Computed values

PBE run on TiGeO4 (space group No. 65), ε_biax = +2% in the (100) plane finished: largest Ti–ligand distance in the first coordination shell = 2.059 angstrom, perpendicular strain ε⊥ along the (100) normal = -0.788 %
PBE run on h-Al2Ti, +1.5% [001] uniaxial strain finished: largest Ti–ligand distance in the first coordination shell = 2.996 angstrom, average strain perpendicular to the loading direction = -0.372 %
PBEsol run on RuTiO4 (space group No. 14), under 5 GPa pressure finished: largest Ti–ligand distance in the first coordination shell = 2.025 angstrom, ΔV/V0 = -1.738 %
PBEsol run on Fe2TiO5 (iron(III) titanate) (space group No. 63), ε_biax = -1.5% in the (100) plane finished: largest Ti–ligand distance in the first coordination shell = 2.043 angstrom, perpendicular strain ε⊥ along the (100) normal = 1.547 %